Computed values

## rhombohedral Cu2HfCl6 [R-3, no. 148]
HSE06+D3 results
ΔE_f: -1.4 eV/atom

## trigonal Nb2CSe2 [P-3c1, no. 165]
r2SCAN+rVV10 results
volume per atom: 18 Å^3/atom

## triclinic CsSc3In2Se6 [P-1, no. 2]
DFT (r2SCAN) results
volume per atom: 29 Å^3/atom

## hexagonal Zr2AlN [P63/mmc, no. 194]
r2SCAN+rVV10 results
rigidity modulus: 106 GPa
Young's modulus: 258 GPa

## In2(CN2)3 [P63/mcm]
hybrid DFT (HSE06) results
theoretical minimum direct band gap: 1.78 eV

## monoclinic SrLaFeMoO6 [P21/c, no. 14]
DFT (r2SCAN) results
volume per atom: 12 Å^3/atom

## triclinic Au4GeAs7 (001) [P1, no. 1], slab: large
BEEF-vdW, on RPBE's structures results
remark: relaxed again to a c axis 12% shorter than its try's
BEEF-vdW adsorption energy of COOH: -0.64 eV
BEEF-vdW adsorption energy of HCOO: -1.32 eV
BEEF-vdW adsorption energy of COOH relative to that of HCOO: 0.68 eV

## monoclinic Ti6GaC5Sb [P21/m, no. 11], face: (1 1 -4)
DFT (r2SCAN) results
mean surface energy of the equilibrium morphology: 1.17 J/m²
proportion of the equilibrium particle surface occupied by the dominant facet type: 44 %
flatness of the minimum-surface-energy crystal shape: 2.02
elongation ratio of the Wulff shape: 1.03
equilibrium morphology sphericity: 0.78
E_form (5 nm NP): -0.732 eV/atom